First-principles data

| compound | symmetry | system | functional | result |
|---|---|---|---|---|
| ordered WS0.5Se1.5 | - | sheet | DFT-r2SCAN | lattice constant a 3.282 angstrom; b-axis length 5.680 angstrom; average nearest-neighbour interatomic distance 2.472 angstrom; vertical height h between the lowest and highest atoms 3.378 angstrom |
| In2AsSb | C222 | - | DFT-PBEsol | electronic density of states near the Fermi level (within about 0.2 eV) 0.399 states/eV per atom |